DFT results

| Crystal | Space group | Theory | Result | observed |
|---|---|---|---|---|
| ilmenite-type CdTiO₃ | - | r²SCAN | density 5.85 g/cm³; energy above competing phases -27 meV/atom; cohesive energy 5.40 eV/atom | density = 5.8 g/cm³ (ilmenite) |
| monoclinic CuPt₂O₃ | P2/m | r²SCAN | density 11.37 g/cm³; energy above competing phases 43 meV/atom; cohesive energy 4.53 eV/atom; states at Fermi level 0.24 per eV per atom | - |
| tetragonal Sr₂NiO₃ | P4₂/mmc | r²SCAN | density 5.50 g/cm³; energy above competing phases 11 meV/atom; cohesive energy 5.18 eV/atom | - |
| rhombohedral ordered Zr₀.₇₅Ti₀.₂₅N | R-3m | r²SCAN | density 6.86 g/cm³; energy above competing phases 48 meV/atom; cohesive energy 7.02 eV/atom; states at Fermi level 0.34 per eV per atom | - |
| hexagonal KZr₃O₂N₂ | P6₃mc | r²SCAN | density 5.90 g/cm³; energy above competing phases 81 meV/atom; cohesive energy 6.45 eV/atom; states at Fermi level 0.47 per eV per atom | - |
| tetragonal Li₃Cd₂₈VSe₃₂ | P-42m | r2SCAN+rVV10 | density 5.37 g/cm³; energy above competing phases 38 meV/atom; cohesive energy 2.82 eV/atom | - |
| Th2SnS5 | Pnma | r²SCAN | density 6.61 g/cm³; energy above competing phases 156 meV/atom; cohesive energy 5.44 eV/atom; states at Fermi level 0.11 per eV per atom | - |
| monoclinic Li₁₂Cu₁₀Te₁₁ | C2 | r2SCAN+rVV10 | density 5.70 g/cm³; energy above competing phases 31 meV/atom; cohesive energy 3.32 eV/atom | - |
| rhombohedral La₆IrO₁₂ | R-3 | r²SCAN | density 6.64 g/cm³; energy above competing phases -12 meV/atom; cohesive energy 6.54 eV/atom | - |
| hexagonal Sc₂MgC | P6₃/mmc | r²SCAN | density 2.70 g/cm³; cohesive energy 4.70 eV/atom; states at Fermi level 0.551 per eV per atom | - |
| Sr4NiWO8 | Cmmm | r²SCAN | density 6.19 g/cm³; cohesive energy 5.76 eV/atom | - |
| cubic Na₄Al₃Ge₂₀ | Pm-3n | r2SCAN+rVV10 | density 4.45 g/cm³; energy above competing phases 20 meV/atom; cohesive energy 3.67 eV/atom; states at Fermi level 0.19 per eV per atom | - |
| triclinic Ti₃₃N₄₀ | P-1 | r²SCAN | density 4.83 g/cm³; energy above competing phases 27 meV/atom; cohesive energy 6.51 eV/atom; states at Fermi level 0.27 per eV per atom | - |
| Al8CO4N4 | P63mc | r²SCAN | density 3.34 g/cm³; energy above competing phases 150 meV/atom; cohesive energy 5.89 eV/atom; states at Fermi level 0.04 per eV per atom | - |
| TiNb3Re2B4 | Amm2 | DFT-LDA | density 10.82 g/cm³; energy above competing phases -17 meV/atom; states at Fermi level 0.33 per eV per atom | - |
| orthorhombic GaCl₂F | Immm | r²SCAN | density 3.30 g/cm³; energy above competing phases 33 meV/atom; cohesive energy 3.39 eV/atom | - |
| trigonal LiCdZnTe₃ | P-3m1 | r2SCAN+rVV10 | density 5.36 g/cm³; cohesive energy 2.51 eV/atom; states at Fermi level 0.479 per eV per atom | - |
| tetragonal BaZnSbF | P4/nmm | r2SCAN+rVV10 | density 6.02 g/cm³; cohesive energy 3.93 eV/atom; states at Fermi level 0.068 per eV per atom | - |
| tetragonal Cd₂Si₃Se₈ | P-4 | r²SCAN | density 4.44 g/cm³; energy above competing phases 27 meV/atom; cohesive energy 3.37 eV/atom | - |
| tetragonal LuNiB₄ | I4/mmm | r²SCAN | density 7.91 g/cm³; energy above competing phases -10 meV/atom; cohesive energy 6.22 eV/atom; states at Fermi level 0.26 per eV per atom | - |
| orthorhombic Pd₂Hg₅ | Ibam | r²SCAN | density 14.20 g/cm³; energy above competing phases 124 meV/atom; cohesive energy 1.53 eV/atom; states at Fermi level 0.38 per eV per atom | - |
| monoclinic ordered Hf₀.₅Zr₀.₅Se₂ | P2/m | r2SCAN+rVV10 | density 6.38 g/cm³; energy above competing phases 1 meV/atom; cohesive energy 5.47 eV/atom | - |
| rhombohedral LaPd₅Sb | R-3 | r²SCAN | density 10.10 g/cm³; energy above competing phases 15 meV/atom; cohesive energy 4.54 eV/atom; states at Fermi level 0.31 per eV per atom | - |
| tetragonal MnFeNi₄Rh₂ | P4mm | r²SCAN | density 9.41 g/cm³; energy above competing phases 93 meV/atom; cohesive energy 4.76 eV/atom; states at Fermi level 0.67 per eV per atom | - |